DFT results

Q: What does PET-OMat-S (machine-learned potential) give for DyFe3B2 in P6/mmm?
A: The elastic stiffness coefficient c44 is 121.4 GPa, the Hill-averaged Poisson ratio is 0.308, the longitudinal wave velocity of the polycrystalline aggregate is 5.726 km s⁻¹, the polycrystalline shear wave velocity is 3.014 km s⁻¹ and the Debye temperature (elastic) is 448.0 K.

Task: estimate the MACE-MPA-0 (machine-learned potential) result for CoRu2Pd in P4/mmm.
Answer: elastic stiffness coefficient c44 158.5 GPa, Hill-averaged Poisson ratio 0.294, longitudinal wave velocity of the polycrystalline aggregate 6.111 km s⁻¹, polycrystalline shear wave velocity 3.302 km s⁻¹ and Debye temperature (elastic) 461.2 K

Task: estimate the MACE-MPA-0 (machine-learned potential) result for MnCu4S5 in I-4.
Answer: elastic stiffness coefficient c44 32.59 GPa, Hill-averaged Poisson ratio 0.368, longitudinal wave velocity of the polycrystalline aggregate 4.756 km s⁻¹, polycrystalline shear wave velocity 2.175 km s⁻¹ and Debye temperature (elastic) 278.7 K

Task: estimate the MACE-MPA-0 (machine-learned potential) result for Ge9Si2C in P3m1.
Answer: elastic stiffness coefficient c44 34.16 GPa, Hill-averaged Poisson ratio 0.265, Vickers hardness HV from an empirical formula 5.962 GPa, longitudinal wave velocity of the polycrystalline aggregate 5.107 km s⁻¹, polycrystalline shear wave velocity 2.889 km s⁻¹ and Debye temperature (elastic) 346.1 K

Task: estimate the MACE-MPA-0 (machine-learned potential) result for Mg3Zn4S5Se2 in R3m.
Answer: elastic stiffness coefficient c44 17.97 GPa, Hill-averaged Poisson ratio 0.325, longitudinal wave velocity of the polycrystalline aggregate 5.030 km s⁻¹, polycrystalline shear wave velocity 2.562 km s⁻¹ and Debye temperature (elastic) 302.5 K

Task: estimate the PET-OMat-S (machine-learned potential) result for Ti3MoCo4 in R-3m.
Answer: elastic stiffness coefficient c44 54.80 GPa, Hill-averaged Poisson ratio 0.340, longitudinal wave velocity of the polycrystalline aggregate 5.723 km s⁻¹, polycrystalline shear wave velocity 2.817 km s⁻¹ and Debye temperature (elastic) 396.8 K

Q: What does PET-OMat-S (machine-learned potential) give for Zn2CrAl3O8 in R-3m?
A: The elastic stiffness coefficient c44 is 85.27 GPa, the Hill-averaged Poisson ratio is 0.274, the longitudinal wave velocity of the polycrystalline aggregate is 8.256 km s⁻¹, the polycrystalline shear wave velocity is 4.607 km s⁻¹ and the Debye temperature (elastic) is 707.8 K.

Task: estimate the SevenNet-l3i5 (machine-learned potential) result for SrLa2HfO6 in R-3.
Answer: elastic stiffness coefficient c44 45.71 GPa, Hill-averaged Poisson ratio 0.268, longitudinal wave velocity of the polycrystalline aggregate 5.005 km s⁻¹, polycrystalline shear wave velocity 2.816 km s⁻¹ and Debye temperature (elastic) 368.1 K

Task: estimate the PET-MAD-S 1.6 (machine-learned potential) result for Ca2GeO4 in I4/mmm (at p = 16 GPa).
Answer: elastic stiffness coefficient c44 79.49 GPa, Hill-averaged Poisson ratio 0.293, longitudinal wave velocity of the polycrystalline aggregate 8.635 km s⁻¹, polycrystalline shear wave velocity 4.674 km s⁻¹ and Debye temperature (elastic) 704.6 K

Task: estimate the MACE-MPA-0 (machine-learned potential) result for Nb7Cr in I4/mmm.
Answer: elastic stiffness coefficient c44 1.62 GPa, Hill-averaged Poisson ratio 0.452, longitudinal wave velocity of the polycrystalline aggregate 4.932 km s⁻¹, polycrystalline shear wave velocity 1.459 km s⁻¹ and Debye temperature (elastic) 191.3 K

Task: estimate the MACE-MPA-0 (machine-learned potential) result for Mn4FePtNi4 in P4mm.
Answer: elastic stiffness coefficient c44 122.8 GPa, Hill-averaged Poisson ratio 0.364, longitudinal wave velocity of the polycrystalline aggregate 4.588 km s⁻¹, polycrystalline shear wave velocity 2.122 km s⁻¹ and Debye temperature (elastic) 304.7 K

Task: estimate the PET-OMat-S (machine-learned potential) result for Zr4RuPd in P4/mmm.
Answer: elastic stiffness coefficient c44 52.62 GPa, Hill-averaged Poisson ratio 0.329, longitudinal wave velocity of the polycrystalline aggregate 4.831 km s⁻¹, polycrystalline shear wave velocity 2.437 km s⁻¹ and Debye temperature (elastic) 301.4 K